At the r2SCAN level, Cs2TlRuOF5 in I4mm shows an electron effective mass m* of 40.00 m₀.